{"compound": "Ba₃HgIn", "space_group": "Pmc2₁", "method": "r2SCAN+rVV10", "formation energy [eV per atom]": -0.43}
{"compound": "Al₂O₇Sb₂Sr", "space_group": "R32", "method": "r²SCAN", "formation energy [eV per atom]": -2.53}
{"compound": "Mg₂PtY", "space_group": "Cmcm", "method": "r²SCAN", "formation energy [eV per atom]": -0.76}
{"compound": "Ba₃GaN", "space_group": "Pnma", "method": "r²SCAN", "formation energy [eV per atom]": -0.43}